Calculated properties

TM run on Al1 Bi2 Cr1 O6 in R3, #146 finished: theoretical band gap = 1.69 eV
AM05 run on WMoO6 in R3m, +2% uniaxial strain along [0001], other dimensions held finished: theoretical band gap = 1.93 eV
HISS run on Ba1 O8 P2 Ti1 in P-3m1, #164 finished: theoretical band gap = 4.96 eV; vs experiment: Ba1 O8 P2 Ti1 (phase not stated): band gap 3.8 eV (298 K)
HSE06 run on In1 O3 Sb1 in R3m, #160 finished: theoretical band gap = 4.20 eV
HSE06 run on alpha-WSnO4, +1.5% biaxial strain in the (100) plane (remark: doubtful: two programs disagree under PBEsol) finished: theoretical band gap = 2.49 eV; vs experiment: unstrained WSnO4 (α, Pnna): band gap 1.7 eV (approximate)
HSE06 run on H6 In1 Na1 Ru1 in P312, #149 finished: theoretical band gap = 3.28 eV
HSE06 run on Ag2 I4 Te1 in I4/m, #87 finished: theoretical band gap = 2.46 eV
HSE06 run on C4 Mo3 Nb5 in Cm, #8 finished: theoretical band gap = 0.00 eV
PBEsol run on Ag1 Au1 La1 Li1 in R3m, #160, on the lattice of LaPdAuAg finished: theoretical band gap = 0.00 eV
r²SCAN run on Au5 Ta1 in P4/mmm, #123 finished: theoretical band gap = 0.00 eV
HISS run on LuScTe2BrCl in Pmm2, -3% biaxial strain in the (001) plane finished: theoretical band gap = 1.33 eV
HSE06 run on Bi1 La1 Li2 S4 in P2/m, #10 finished: theoretical band gap = 2.38 eV
HSE06 run on Al1 Ga1 S3 in R3c, #161 finished: theoretical band gap = 2.58 eV
GW (G0W0 from r2SCAN) run on Hg2 Pb5 S6 Se1 in Imm2, #44 finished: theoretical band gap = 0.95 eV
r²SCAN run on La2 P1 Se1 in R-3m, #166 finished: theoretical band gap = 0.00 eV
HSE06 run on F1 O1 Sr1 in C2/m, #12 finished: theoretical band gap = 5.43 eV
PBEsol run on HfZr3Ir4As4 in P-43m finished: theoretical band gap = 0.25 eV
DD-PBE0 run on ordered Ga0.2Al0.8N in I-4, #82 finished: theoretical band gap = 5.14 eV
HSE06 run on BeZnSe2 in P-4m2, -1% uniaxial strain along [001] finished: theoretical band gap = 3.55 eV
M08-HX run on Cu2 S3 Se1 Si1 Sr1 in P1, #1, +0.8% biaxial strain in the (001) plane finished: theoretical band gap = 4.95 eV
HSE06 run on Ag1 Pd1 Sc1 in P63/mmc, #194 finished: theoretical band gap = 0.00 eV
HSE06 run on Ga3 Hf1 Rh6 Zr2 in Immm, #71, at 2.5 GPa finished: theoretical band gap = 0.00 eV
GW (G0W0 from LDA) run on Cs1 H2 I1 in Pmmn, #59, +0.8% biaxial strain in the (001) plane finished: theoretical band gap = 6.52 eV
HSE06 run on Hf2 Se4 Te2 V1 in P3m1, #156, on the lattice of Hf2SnSe4Te2 finished: theoretical band gap = 0.00 eV